{"compound": "amorphous In-Ga mixed oxide with a molar In-to-Ga ratio of 1:2", "system": "O atom (bonded to 1 In and 3 Ga; 2.69 Å from the defect) at interstitial H (charge -1; as a hydroxyl; nearest metals Ga at 2.5 Å, Ga at 2.5 Å, Ga at 2.5 Å, Ga at 2.6 Å and In at 2.8 Å)", "method": "HSE06 on r2SCAN geometries", "remark": "such values missed their lab check; a learned potential made the glass; metals trap two of the electrons, and in HSE06 such forms are almost never as stable as charge +1; includes a lasting rearrangement of the glass", "¹⁷O quadrupolar coupling constant C_Q [MHz]": 2.15}
{"compound": "a free-standing (210) film of 4 cation layers cut from brookite (Pbca) TiO2", "system": "indexed on a 9.2 × 5.4 × 5.1 Å cell, with 7 H2O taken up on each face per 73 Å² cell", "method": "one-shot HSE06 on r2SCAN+rVV10 orbitals and geometries", "remark": "not checked against measurements; some molecules are loosely bound and turn easily; sensitive to the arrangement of H; the k-mesh can miss a band edge", "average ionization potential of the two surfaces [eV]": 7.50}
{"compound": "arsenic on the aluminum site near the interface of Al₂O₃ on cation-terminated In₀.₅Ga₀.₅As(001)", "system": "2.1 Å into the amorphous Al2O3 from interface 1, the upper cation-terminated (001) face of In0.5Ga0.5As against Al2O3, at a site bonded to 6 O", "method": "HISS", "remark": "one site in one model; one charge is only metastable; includes a wider rearrangement of the stack; not converged with the cell's size; the same calculation in HSE06 missed its lab check", "thermodynamic charge transition level ε(+1/0) referenced to the In₀.₅Ga₀.₅As valence band maximum [eV]": -0.94}
{"compound": "polar orthorhombic (Pca21) ZrO2 with Ca on 3.12% of the cation sites, compensating vacancies on 1.56% of the O sites and uncompensated vacancies on 3.12% of the O sites", "system": "stress-free, one quasi-random Zr31CaO61 cell", "method": "HSE06 on r2SCAN+rVV10 geometries", "remark": "not checked against measurements", "calculated band-gap energy (counting any defect levels) [eV]": 2.08}
{"compound": "monoclinic HfO₂", "system": "W-Lu pair (W_Hf–Lu_Hf), charge -1, spin 1, about C1 symmetry, nucleus: Lu with 7 O at 2.15 to 2.35 Å, part of the defect, 3.3 Å from the atom with the most spin", "method": "PBEsol on HSE06 geometries", "remark": "the isotropic part lacks core polarization", "Fermi contact hyperfine coupling of ¹⁷⁵Lu [MHz]": 14.1, "anisotropic ¹⁷⁵Lu hyperfine constant b (A∥ = a + 2b) [MHz]": 0.68}
{"compound": "tetragonal HfSiO₄", "space_group": "I4₁/amd", "system": "vacancy-Ti pair (V_O–Ti_Hf), in the q = 0 charge state", "method": "r²SCAN", "remark": "such values missed their lab check, which had only other elements", "initial-state Hf 4f core-level shift ΔEB with respect to the perfect crystal for the atom at 2.7 Å from the defect centre [eV]": 0.21}
{"compound": "initially bare 4H-SiC(11-20) slab + 3.7 S nm⁻²", "system": "reaction S(g) → S(surface), lateral cell area of 1.07 nm²", "method": "r2SCAN+rVV10", "remark": "this method missed its lab check on metals", "cumulative average reaction energy up to this coverage, starting from zero [eV]": -4.78}
{"compound": "non-crystalline In₂O₃", "system": "In atom (bonded to 5 O; to 6 O without the defect; 2.54 Å from the defect) at an O vacancy (charge 0; the missing O was bonded to 4 In; nearest metals In at 2.0 Å, In at 2.2 Å, In at 2.5 Å, In at 2.5 Å and In at 3.4 Å)", "method": "r²SCAN", "remark": "not checked against measurements; a learned potential made the glass; it may ionize in a larger cell; with the core hole its sign may differ", "initial-state In 1s core-level binding energy shift relative to the In average in the defect-free film [eV]": 0.18, "In 1s binding energy shift in the initial-state approximation, relative to the same atom without the defect [eV]": 0.42}
{"compound": "GaN", "system": "Li-Ge pair (Li_Ga–Ge_Ga), total magnetic moment 1 μB for q = 0 and 0 μB for q = -1", "method": "r2SCAN + one-dimensional multiphonon theory with HSE06 coupling", "remark": "from an extrapolated curve; such values missed their lab check badly, and real capture can be far faster", "direct multiphonon-emission cross section for valence-band hole capture at room temperature, q = -1 [cm²]": 3.1e-14}
{"compound": "(Mg, W) co-doped layered hexagonal GaN with 6.25% Mg and 2.08% W on the cation sites, layers held flat", "system": "0 GPa, Ga₄₄Mg₃WN₄₈ quasirandom supercell, single configuration", "method": "r2SCAN+rVV10", "remark": "not checked against measurements", "relative energy with respect to the wurtzite phase [meV per formula unit]": 412.8}
{"compound": "the gas-phase protolysis Ti(CH3)Cl3 + HI → TiCl3I + CH4", "method": "PW6B95-D3(BJ)//ωB97X-D3(BJ)", "remark": "the same calculation in ωB97M-V missed its lab check on activation energies", "activation enthalpy at 298 K relative to the separated reactants on the singlet surface [kJ mol⁻¹]": 54.5}
{"compound": "CHC(CF₃)(O)O/Ir(100) adsorption system", "method": "rev-vdW-DF2", "net Bader charge of the adsorbate [e]": -1.09, "ΔΦ_ads at an area of 1.19 nm² per adsorbate [eV]": 0.28, "highest-frequency harmonic mode of the adsorbate [cm⁻¹]": 3021}
{"compound": "RhAl", "space_group": "Pm-3m", "system": "He migration by the interstitial mechanism, at the highest saddle for diffusion in three dimensions, He next to 2 Al and 2 Rh", "method": "r²SCAN", "Bader charge on He [e]": -0.19, "V_Bader(He) [Å³]": 3.9}
{"compound": "N₂O(ads) → N₂(ads) + O(ads) on Ru(0001) with 1.3 nm⁻² of preadsorbed hexafluoroacetylacetonate", "system": "1.59 nm² cell, hfac: hexafluoroacetylacetonate", "method": "rev-vdW-DF2", "remark": "this method missed its lab check on clean surfaces' barriers", "activation barrier relative to the adsorbed reactant [eV]": 0.11, "reverse barrier height, Eb,rev, from products at infinite separation on the surface [eV]": 3.11, "apparent activation energy relative to the gas-phase reactant [eV]": -1.09}
{"compound": "rutile-phase GeO₂ (space group P42/mnm) with 1.04% of the O atoms replaced by F (7.5×10²⁰ cm⁻³)", "system": "periodic charge-neutral doping, pristine r2SCAN lattice constants, SOC not included", "method": "LAK on r2SCAN geometries", "remark": "not checked against measurements", "Fermi level position above the CBM [eV]": 0.864}
{"compound": "H2 adsorbed on Al/Co-terminated CoAl(110) precovered with 14.3 Al per nm²", "system": "0.91 nm² cell", "method": "rev-vdW-DF2", "remark": "this method missed its lab check on clean surfaces; an adsorbed state may be short-lived", "Ead (negative = bound) [eV]": -0.06}
{"compound": "amorphous 2:3:1 indium-gallium-zinc oxide", "system": "In atom (bonded to 5 O and 1 H; to 6 O without the defect; 2.07 Å from the defect) at an O vacancy holding one H (charge +1; as H on metal; the missing O was bonded to 1 In, 2 Ga and 1 Zn; nearest metals Ga at 1.8 Å, Zn at 2.2 Å, In at 2.4 Å, Ga at 3.1 Å and Zn at 3.5 Å)", "method": "LAK on r2SCAN geometries", "remark": "such values missed their lab check, which had only other elements; a learned potential made the glass; includes a lasting rearrangement of the glass", "indium-115 quadrupolar coupling C_Q [MHz]": 212}
{"compound": "amorphous 1:2:1 indium-gallium-zinc oxide", "system": "O atom (bonded to 2 Ga and 1 Zn; 3.14 Å from the defect) at interstitial H (charge -1; as a hydroxyl; nearest metals Ga at 2.5 Å, In at 2.7 Å, In at 3.0 Å, Ga at 3.1 Å and Zn at 3.1 Å)", "method": "LAK on r2SCAN geometries", "remark": "such values missed their lab check; a learned potential made the glass; it may ionize in a larger cell; metals trap two of the electrons, and in HSE06 such forms are almost never as stable as charge +1", "¹⁷O quadrupolar coupling constant C_Q [MHz]": 4.80}
{"compound": "reaction MoOCl₄* + H* → MoOCl₃* + HCl* on Mo/Si-terminated tetragonal MoSi₂(110)", "method": "harmonic transition-state theory on optB88-vdW//rev-vdW-DF2", "remark": "the same calculation in rev-vdW-DF2 missed its lab check on barriers", "log10 of the site-normalized forward rate constant in s⁻¹ at unit coverages, 200 °C": -0.7, "log10 of the site-normalized forward rate constant in s⁻¹ at unit coverages, 300 °C": 1.7, "log10 of the site-normalized forward rate constant in s⁻¹ at unit coverages, 400 °C": 3.5, "lg(k_rev/s⁻¹) at 300 °C, site-normalised, unit coverages": 5.8}
{"compound": "dissociation of aqueous [Cd(C₂H₆O₇P₂)(H₂O)₄] into H⁺ and [Cd(C₂H₅O₇P₂)(H₂O)₄]⁻", "system": "ligand, in any protonation state: 1-hydroxyethane-1,1-diphosphonate", "method": "r2SCAN-D4/SMD//B3LYP-D4 with 12 explicit outer waters", "remark": "the same calculation in ωB97M-V/SMD missed its lab check; the method's mean absolute error on like measurements is 2.6 log units", "ionisation constant pKa at 25 °C": 4.7}
{"compound": "tetragonal Ru₂Al₃", "space_group": "I4/mmm", "system": "Si diffusion via vacancies, starting from Si_Ru + V_Ru, lowest-energy pair with Si moved to the Al site", "method": "RPBE on r2SCAN geometries", "remark": "the same calculation in r2SCAN missed its lab check; may not be converged with the cell's size; an upper bound", "activation energy of diffusion at a fixed vacancy concentration [eV]": 1.86}
{"compound": "reaction Cu(hfac)(cod)(g) + 3/2 [AlCl3]2(g) + 7/2 H2(g) → CuAl2(s) + Al(hfac)Cl2(g) + cod(g) + 7 HCl(g)", "system": "cod: 1,5-cyclooctadiene, hfac: hexafluoroacetylacetonate", "method": "optB88-vdW//rev-vdW-DF2", "remark": "this method missed its lab check, putting depositions too far uphill", "ΔE_elec of reaction [eV]": 7.09, "ΔG at 200 °C with each gas at 1 bar [eV]": 4.83, "ΔG at 300 °C with each gas at 1 bar [eV]": 4.37, "ΔG at 400 °C with each gas at 1 bar [eV]": 3.92}
{"compound": "•O=Al2 center near the interface of a-Al₂O₃ with single-layer MoS₂", "system": "1.7 Å into the amorphous Al2O3 from interface 1, total charge 0, reaction: O-H + H′2 → O-H′ + HH′", "method": "r2SCAN+rVV10 + harmonic transition-state theory", "remark": "one path at one site in one model; an end point may not be fully relaxed; more than one step, with one saddle converged; the path dips below its start; only H's modes are counted; no tunnelling; not checked against measurements", "kH/kD for the forward reaction at 125 °C": 4.4, "kH/kD for the forward reaction at 400 °C": 3.2}
{"compound": "α-cristobalite SiO2(101) with 4.9 single silanols per nm²", "system": "band of the O-H stretch of hydrogen-bonded OH bonded to Hf and Si (one mode per cell) at the reacting site after the step O-SiMe3* + HfCl4 → O-HfCl3* + SiMe3Cl (earlier: SiMe3(NMe2) binds at O-H and loses NMe2 as HNMe2), 1.6 nm² cell", "method": "rev-vdW-DF2", "remark": "the product may have lower forms", "average length of the stretching bonds [Å]": 0.990}